First-principles data

rev-vdW-DF2//r²SCAN+rVV10 gives the etch step (*Ge)SiF3 + HF(g) → *GeH + SiF4(g) (HF breaking the last Si-Ge back bond; once the site has reacted with 2 F2; Ge in place of two of the site's Si neighbours) on (2×1) Si(100) with F on every dimer atom, one each (cell area 1.18 nm²) (remark: r2SCAN+rVV10 missed its lab check on barriers; a barrierless path may exist; a higher saddle may lie on the way; a lower path may exist; other bonds change too; the saddle covers only a later part of the step) a reaction barrier with respect to the path's starting point of 1.24 eV and an energy of the transition state relative to the isolated reactants of 0.27 eV.
HSE06-D3(BJ)//r²SCAN+rVV10 predicts that the reaction O-H* + SiPh(OMe)3 → O-Si(OMe)3* + C6H6 (first ligand exchange) on amorphous SiO$_2$ surface with an OH density of 4.1 nm⁻² (surface supercell of 1.45 nm²) (remark: r2SCAN+rVV10 missed its lab check on barriers; one patch of a glass that a learned potential made) has a transition-state energy relative to the adsorbed state of 1.90 eV, an apparent activation energy (TS relative to the separated reactants) of 0.28 eV, an energy barrier of the reverse surface reaction, from adsorbed products of 2.55 eV and an energetic span δE, max(E$_j$ − E$_i$) with state j after state i, desorption included of 1.90 eV.
rev-vdW-DF2//r²SCAN+rVV10 predicts that the etch step (*Ge)(*GeH)(*Si)Si(OH) + H2O(g) + H2O(g) → (*Ge)(*Si)Si(OH)2 + *GeH2 + H2O(g) (H2O breaking the Si-Ge dimer bond, with a second H2O as the proton's relay) on Si$_{0.5}$Ge$_{0.5}$(100) with coadsorbed OH (on every dimer Si) and H (on every dimer Ge) in an alternating-side pattern along the row (scission of the 2.46 Å bond at the Si center initially coordinated by one O (1.66 Å), one Si (2.36 Å) and two Ge (2.40, 2.46 Å), 1.22 nm² cell) (remark: r2SCAN+rVV10 missed its lab check on barriers; a higher saddle may lie on the way; one random arrangement of the alloy) has an intrinsic activation barrier (referenced to the adsorbed reactants) of 1.00 eV, an E(TS) − E(separated reactants) of -0.23 eV and a backward activation energy E$_a$,b (adsorbed products as reference) of 1.31 eV.
rev-vdW-DF2//r²SCAN+rVV10 gives the reaction MoO2Cl2 → MoO2Cl* + Cl* on amorphous TiO$_2$ surface with an OH density of 4.1 nm⁻² (supercell area of 1.46 nm²) (remark: r2SCAN+rVV10 missed its lab check on barriers; one patch of a glass that a learned potential made) a ΔE‡ (from the adsorbed state) of 0.44 eV and an apparent barrier (transition state vs. separated reactants) of -0.63 eV.
HSE06-D3(BJ)//r²SCAN+rVV10 gives the reaction C5H9O2* + H* → C4H10 + CO2* at a full inhibitor layer of pivalic acid (bound by tBuCOOH + NH2* → C5H9O2* + NH3; 3.4 per nm²) on amorphous Si$_3$N$_4$ with surface densities of 4.3 NH$_2$ and 4.3 NH per nm² (supercell area of 1.16 nm²) (remark: r2SCAN+rVV10 missed its lab check on layers' densities and losses; a higher saddle may lie on the way; an unconfirmed saddle; its edge-sharing tetrahedra may be unusually reactive; one patch of a glass that a learned potential made; the product isn't quite the equation's; the saddle may be that of another motion; the slab has a lower form) an activation barrier of 4.38 eV.